Q: What does HSE06 give for a Ga atom (bonded to 3 N at 1.97 to 2.02 Å; 1.9 Å from the defect's centre; 3.4 Å into the Al0.25Ga0.75N from the interface at the Ga face (0001) of Al0.25Ga0.75N) at an N vacancy (charge 0; spin moment 1 μB; 4.0 Å into the Al0.25Ga0.75N from the interface at the Ga face (0001) of Al0.25Ga0.75N) in a stack of Al2O3 on Al0.25Ga0.75N(0001) (remark: one small model of the interface; the glass has partly ordered)?
A: The IAO-derived net atomic charge q(Ga) in the ground state is 0.54 e.

Task: estimate the HSE06 result for a Ga atom (bonded to 4 O at 1.81 to 1.91 Å; 3.8 Å from the defect's centre; 2.8 Å into the amorphous InGaZnO4 from the interface) at interstitial O (charge +2; 6.2 Å into the amorphous InGaZnO4 from the interface) in a stack of a-SiO2-coated a-InGaZnO4 (remark: one small model of the interface; includes a wider rearrangement of the stack; an unsure alignment; atoms move off their sites).
Answer: IAO-derived net atomic charge q(Ga) in the ground state 1.03 e

Task: estimate the HSE06 result for a Ga atom (bonded to 3 N at 1.95 to 2.00 Å; 1.9 Å from the defect's centre; 6.3 Å into the GaN from the interface at the Ga face (0001) of GaN) at an N vacancy (charge 0; spin moment 1 μB; 6.2 Å into the GaN from the interface at the N face (000-1) of GaN) in a stack of fully strained Al0.25Ga0.75N on (0001) GaN (remark: one small model of the interface; the alloy is an ordered stand-in).
Answer: IAO-derived net atomic charge q(Ga) in the ground state 0.63 e

Q: What does HSE06 give for a Ga atom (bonded to 3 O at 1.81 to 1.91 Å and 1 Ga at 2.44 Å; 2.2 Å from the defect's centre; 6.6 Å into the amorphous InGa3Zn2O8 from the other interface) at an O vacancy with added 2 H (charge +2; 5.9 Å into the amorphous InGa3Zn2O8 from the interface) in a stack of a-HfO2-coated a-InGa3Zn2O8 (remark: one small model of the interface; includes a wider rearrangement of the stack; atoms move off their sites; the passivant doesn't stay bonded at the defect)?
A: The IAO-derived net atomic charge q(Ga) in the ground state is 0.71 e.